Computed values

We ran transition-state theory on optB88-vdW//r2SCAN+rVV10 on MoOF4 adsorbed on native oxide of Co metal (wurtzite CoO(0001) model, 5.7 bridging OH groups per nm²) (1.40 nm² supercell, gas pressure 10 Pa) (remark: not checked against measurements; includes a rearrangement of the surface; this method nearly closes the oxide's gap) and found that its log10 of the equilibrium fractional coverage by the intact molecule, ignoring reactions (250 °C) is 0.0. When W(CO)6 adsorbed on clean W(110) surface (1.13 nm² supercell, gas pressure 10 Pa) is calculated with transition-state theory on r2SCAN+rVV10 (remark: the adsorbed molecule has a nearly broken bond), the log10 of the equilibrium fractional coverage by the intact molecule, ignoring reactions (250 °C) is 0.0. When pentanenitrile adsorbed on amorphous Al2O3 with 7.2 OH per nm² (1.11 nm² cell, gas at 10 Pa) is calculated with transition-state theory on optB88-vdW//r2SCAN+rVV10 (remark: not checked against measurements; one patch of a glass that a learned potential made; the slab has a lower form), the log10 of the equilibrium fractional coverage by the intact molecule, ignoring reactions (250 °C) is -2.1. We ran transition-state theory on r2SCAN+rVV10 on tricarbonyl(trimethylenemethane)ruthenium adsorbed on a full inhibitor layer of 2,2,6,6-tetramethyl-3,5-heptanedione (enol) (bound by Hthd + OH* → C11H19O2* + H2O; 1.4 per nm²) on a-SiO2 (4.1 OH/nm²) (1.45 nm² supercell, gas pressure 10 Pa) (remark: not checked against measurements; one patch of a glass that a learned potential made; the reference layer relaxed to a lower form; the slab has a lower form; with estimated vibrations) and found that its log10 of the equilibrium fractional coverage by the intact molecule, ignoring reactions (250 °C) is -9.1.